{"formula": "CoTe", "case": "sheet", "xc": "DFT-LDA", "remark": "doubtful", "density of states within about 0.2 eV of the Fermi level [states/eV per atom]": 1.183}
{"formula": "RuIrCu2Al5", "sg": "Pmm2", "xc": "r2SCAN meta-GGA", "density of states within about 0.2 eV of the Fermi level [states/eV per atom]": 0.479, "spin polarisation near the Fermi level [%]": -25.14, "largest spin moment on one atom [μB]": 1.322}
{"formula": "body-centered cubic elemental barium", "xc": "PBE+D4", "density of states within about 0.2 eV of the Fermi level [states/eV per atom]": 1.074, "mean Fermi velocity [10⁵ m/s]": 3.508, "elastic constant C11 [GPa]": 8.15, "elastic constant C12 [GPa]": 8.07, "elastic constant C44 [GPa]": 10.08, "expt.": "C11 12.6 GPa (single crystal), C12 8 GPa (single crystal), C44 9.5 GPa (single crystal)"}
{"formula": "NbTaAsP", "sg": "Imm2, no. 44", "xc": "SCAN", "density of states within about 0.2 eV of the Fermi level [states/eV per atom]": 0.142}